DFT results

At the r²SCAN level, Ga7AlP8 in F-43m shows an E_f of -0.55 eV atom⁻¹.

At the r²SCAN+rVV10 level, Ac3Al2Sn2 in Immm, #71 shows an E_f of -0.71 eV atom⁻¹.

At the r²SCAN level, Li2Ti3O7 in P2_1/m, #11 shows an E_f of -3.08 eV atom⁻¹.

At the r²SCAN+rVV10 level, YZnSn in P6_3/mmc, #194 shows an E_f of -0.63 eV atom⁻¹.

At the r²SCAN level, Ba3B2N4 in P2_12_12_1, #19 shows an E_f of -1.23 eV atom⁻¹.

According to r²SCAN, HgIn4Te3 in C2/m, #12 has an E_f of -0.28 eV atom⁻¹.

At the r²SCAN level, double perovskite Nd2MgTiO6 shows an E_f of -3.52 eV atom⁻¹.

At the r²SCAN level, Dy3Co2Ge4 in C2/m, #12 shows an E_f of -0.74 eV atom⁻¹.

At the r²SCAN level, MnVO4 in Cmcm shows an E_f of -2.31 eV atom⁻¹.

At the HSE06 level, matlockite-type BaClF shows an E_f of -3.46 eV atom⁻¹.

According to r²SCAN, Rb2B2Se7 in C2/c, #15 has an E_f of -0.62 eV atom⁻¹.

At the HSE06 level, AgHg2BSe4 in I-4, #82 shows an E_f of -0.22 eV atom⁻¹.

According to r²SCAN, Ba2Mg3Si4 in C2/m has an E_f of -0.41 eV atom⁻¹.

According to r²SCAN, K3Hg11 in Immm, #71 has an E_f of -0.23 eV atom⁻¹.

According to r²SCAN, LuMoO4 in P2/c has an E_f of -2.89 eV atom⁻¹.

At the r²SCAN level, LiMgCd in Cmcm, #63 shows an E_f of -0.20 eV atom⁻¹.